Calculations on HfCl4 adsorbed on a full inhibitor layer of methanethiol (bound by MeSH + OH* → CH3S* + H2O; 3.3 per nm²), less one molecule per cell, on a-HfO2 slab with 6.7 surface OH per nm² (1.19 nm² supercell) with transition-state theory on optB88-vdW//r2SCAN+rVV10 (remark: not checked against measurements; one patch of a glass that a learned potential made; with estimated vibrations) yield an Arrhenius desorption activation energy of the intact molecule at 250 °C of 1.54 eV, a log10 of the rate constant for non-dissociative desorption in s⁻¹ at 150 °C of -0.6, a log10 of the rate constant for non-dissociative desorption in s⁻¹ at 250 °C of 2.9 and a log10 of the rate constant for non-dissociative desorption in s⁻¹ at 350 °C of 5.3.